Calculated properties

HSE06 predicts that Mg4SbAsN (space group Cmcm) (remark: doubtful: it includes the strain energy of another functional's geometry) has a formation energy referenced to the I4/mmm phases of Mg$_{4}$Sb$_{2}$N and Mg$_{4}$As$_{2}$N of 18.39 meV/atom.